crystal & space group & case & functional & volume [Å³ per atom] \\
\hline
Ta2NbWS6 & R3, rhombohedral & - & PBEsol & 17 \\
In3Al2AsSb4 & R3m, rhombohedral & 0.5 GPa & PET-MAD-S 1.6+D3(BJ) (machine-learned potential) & 31 \\